Calculated properties

Compound  System  Theory  Remark  Result
gaseous SbFBr2  name: dibromofluoroantimony  binary-encounter-Bethe (BEB) theory on G0W0 levels//ωB97X-D3(BJ)  this method missed its lab check  maximum of the total ionization cross section σ_ion(E) for electron collisions 13.4 Å²
aqueous [Sb(C10H13N2O8)]  octahedral, singlet, ligand bound by 2 amine N and 4 carboxyl O, protonated at carboxyl O; ligand, in any protonation state: ethylenediaminetetraacetate  ωB97M-V/SMD//B3LYP-D4 with 12 explicit outer waters  -  net IAO charge on the outer-sphere waters -0.17 e
Si3Ge (space group P-4m2) with substitutional P occupying 1.04% of the Si sublattice (3.8×10²⁰ atoms/cm³)  ordered alloy, periodic array of neutral dopants, site beside 4 Si, at the undoped r2SCAN lattice, site symmetry -42m, no spin-orbit coupling  r²SCAN  not checked against measurements; another form is close in energy, and other methods may prefer it  VBM energy of the doped crystal relative to the pristine VBM, after alignment at the host cores -0.025 eV; remaining spectral weight at the top of the valence band 99 %; projection of the VBM state onto P 0.5 %; host-core-aligned shift of the conduction band minimum (CBM) with doping -0.023 eV; band-unfolding weight of the CBM state 100 %; CBM weight on P 0.7 %
bulk BP (F-43m) in which Ge substitutes for 6.25% of the P (N_Ge = 2.7×10²¹ cm⁻³)  periodic array of neutral dopants, at the undoped r2SCAN lattice, no spin-orbit coupling  TASK on r2SCAN geometries  not checked against measurements  EF depth below EV (undoped host in the RBA, same hole density p) 0.623 eV; electronic density of states at EF from the undoped band structure, held rigid with the same number of valence band holes 7e+21 per eV per cm³
β-gallium(III) oxide  titanium-zinc pair (Ti_Ga–Zn_Ga), in its lowest form at each charge  r²SCAN  the supercell may bias an open shell's anisotropy; not checked against measurements  strain derivative of the defect formation energy, dE_f/dε, for biaxial tension in the (001) plane, q = +1, EF at the VBM -95 meV/%; dE_f/dε (uniaxial stress ∥ [100], tensile ε > 0, q = +1, EF = E_VBM) -38 meV/%
w-aluminum nitride  hafnium-silicon pair (Hf_Al–Si_Al), charge +1, spin 1/2, about C1 symmetry, nucleus: Al with 4 N at 1.87 to 1.90 Å, 3.03 Å from the atom with the most spin  PBEsol on HSE06 geometries  sensitive to the k-mesh; the isotropic part lacks core polarization  isotropic component of the aluminum-27 hyperfine interaction 47.2 MHz; b(²⁷Al) = (A∥ − A_iso)/2 -0.30 MHz
amorphous In-Ga oxide (In:Ga = 3:1)  O atom (neighbours Ga at 2.02 Å (which has 5 O), In at 2.19 Å (5 O), In at 2.30 Å (6 O), In at 2.37 Å (6 O)), defect-free, quenched sample 6  LAK ΔSCF on r2SCAN geometries  not checked against measurements; a learned potential made the glass  O 1s chemical shift in binding energy, referenced to the average of all O sites in the defect-free film 0.19 eV
GaSb (F-43m) with Si replacing 3.12% of the Sb atoms (5.5×10²⁰ cm⁻³)  periodic array of neutral dopants, at the undoped r2SCAN+rVV10 lattice, no spin-orbit coupling  TASK on r2SCAN geometries  not checked against measurements  EF depth below EV (undoped host in the RBA, same hole density p) 0.272 eV; electronic density of states at EF from the undoped band structure, held rigid with the same number of valence band holes 3.2e+21 per eV per cm³